r2SCAN+U+rVV10 predicts that FePdBr6 (space group C2/m) has a shortest Pd–Br bond length of 2.48 angstrom and a shortest Fe–Br bond length of 2.52 angstrom.
r2SCAN meta-GGA predicts that TcPm6O12 (space group R-3, no. 148) has an effective density of states for holes at room temperature of 1.1e+21 cm^-3, a VB1–VB2 splitting in the spin channel of the VBM of 0.94 eV and a magnitude of the VBM offset between spin channels of 1.02 eV.
r2SCAN meta-GGA predicts that Cu2La3Si4 (space group C2/m, no. 12) has a V_zz at the Cu nucleus of 5.78 ×10²¹ V/m², an electric field gradient asymmetry η at the copper nucleus of 0.22, an abs(C_Q) for Cu of 30.8 MHz and a highest zero-field quadrupole resonance frequency of the Cu nuclei of 15.5 MHz.
r2SCAN+U shifted to the HSE06 gap predicts that HfCr2Sr3O9 (space group C2, no. 5) has an index of refraction for b-polarized light (589 nm) of 2.32, a refractive index at 38° from [001] at a wavelength of 589 nm of 2.33 and a refractive index for 589 nm light polarised at an angle of 39° to the a-axis of 2.85.
r2SCAN meta-GGA predicts that CeOsSi3 (space group I4mm) has an abs. cross section per particle volume (small sphere in water, 400–700 nm) of 12 μm²/μm³ and an abs. cross section per particle volume (small sphere in water, 700–1350 nm) of 4.2 μm²/μm³.
r2SCAN meta-GGA gives Zn2GeSe4 (space group I-42m, no. 121) a conduction-band effective mass of 0.32 m₀.
r2SCAN meta-GGA gives GaMoHf (space group Imma, no. 74) a lightness in the CIE L*a*b* color space of 79, a redness (a*) of 0.00, a CIELAB b* (+ yellow, − blue) of 0.00 and a chroma C* of 0.00.
r2SCAN+rVV10 predicts that ZrFr2Te3 (space group Cmcm, no. 63) has an average partial charge on francium by Bader partitioning of 0.79 e, an average partial charge on zirconium by Bader partitioning of 1.76 e and an average partial charge on tellurium by Bader partitioning of -1.11 e.